NbRb3SeTe3 in R3m, no. 160, +1.2% biaxial strain in the (0001) plane; PET-MAD-S 1.6 (machine-learned potential); ΔE vs. the undeformed cell: 0.730 meV/atom; direction-averaged in-plane stress σ_ip (positive for tension): 0.231 GPa
AuPtAg10 in Fmmm, no. 69, +3% biaxial strain in the (100) plane; hybrid DFT (HSE06) (remark: doubtful); ΔE vs. the undeformed cell: 15.10 meV/atom
Y2LuLaO6 in Pm, no. 6, +0.5% uniaxial strain along [100]; PET-OMAD-S (machine-learned potential) (remark: doubtful: it relaxed to a cell whose proportions differ from the given one's by over 8%); ΔE vs. the undeformed cell: 0.063 meV/atom; stress along the uniaxial loading direction (positive for tension): 0.344 GPa
BSi2As in I-42d, no. 122, +1% biaxial strain in the (100) plane; DFT (r2SCAN); ΔE vs. the undeformed cell: 2.345 meV/atom; direction-averaged in-plane stress σ_ip (positive for tension): 2.284 GPa
ordered Mo0.25W0.75O3 in Pm, no. 6, -0.8% biaxial strain in the (001) plane; hybrid DFT (HSE06); ΔE vs. the undeformed cell: 1.661 meV/atom; direction-averaged in-plane stress σ_ip (positive for tension): -2.378 GPa
Ga4CO4 in I-4, no. 82, +1% uniaxial strain along [110]; DFT-PBEsol; ΔE vs. the undeformed cell: 0.465 meV/atom; stress along the uniaxial loading direction (positive for tension): 1.170 GPa
Zn3BeTe4 in P-43m, no. 215, +3% biaxial strain in the (001) plane, other dimensions held; DFT-PBEsol; ΔE vs. the undeformed cell: 15.79 meV/atom; direction-averaged in-plane stress σ_ip (positive for tension): 3.090 GPa
Mo2WS2Se4 in Cm, no. 8, +1.2% uniaxial strain along [010]; GFN1-xTB (tight binding); ΔE vs. the undeformed cell: 1.190 meV/atom; stress along the uniaxial loading direction (positive for tension): 1.678 GPa
ZnCd2Te3 in P3m1, no. 156, +1% biaxial strain in the (0001) plane; SevenNet-0 (machine-learned potential); ΔE vs. the undeformed cell: 1.193 meV/atom; direction-averaged in-plane stress σ_ip (positive for tension): 0.566 GPa
YSH in P63/mmc, no. 194, +2% biaxial strain in the (11-20) plane, other dimensions held; DFT (r2SCAN); ΔE vs. the undeformed cell: 8.515 meV/atom; direction-averaged in-plane stress σ_ip (positive for tension): 4.277 GPa
Cu2ZnSiS4 in Pmn21, +1.5% uniaxial strain along [001]; DFT-PBEsol; ΔE vs. the undeformed cell: 1.832 meV/atom; stress along the uniaxial loading direction (positive for tension): 2.222 GPa
WF3 in C2/m, +0.8% biaxial strain in the (001) plane; rVV10; ΔE vs. the undeformed cell: 1.490 meV/atom; direction-averaged in-plane stress σ_ip (positive for tension): 2.410 GPa
Rb2TeO3 in P321, -1.5% biaxial strain in the (0001) plane; DFT (r2SCAN); ΔE vs. the undeformed cell: 1.933 meV/atom; direction-averaged in-plane stress σ_ip (positive for tension): -0.907 GPa
AuLiCs2F6 in I4/mmm, no. 139, +2.25% shear strain between [110] and [001]; DFT (r2SCAN); ΔE vs. the undeformed cell: 0.481 meV/atom; τ: 0.392 GPa
Al4MgSr in P6/mmm, no. 191, +1% uniaxial strain along [11-20]; vdW-DF-cx (remark: doubtful: the k-mesh, or the interpolation on it, may be too coarse); ΔE vs. the undeformed cell: 0.202 meV/atom; stress along the uniaxial loading direction (positive for tension): 0.420 GPa
Ag4PdCa in F-43m, no. 216, -0.5% biaxial strain in the (111) plane; SevenNet-l3i5 (machine-learned potential); ΔE vs. the undeformed cell: 0.365 meV/atom; direction-averaged in-plane stress σ_ip (positive for tension): -0.599 GPa